Simulation summary

Within vdW-DF3-opt1, InGa3PSb2As in Pmm2 is found to have an energy of mixing from InGa3PAs3 and InGa3PSb3 in the Pmm2 structure of 28.85 meV/atom.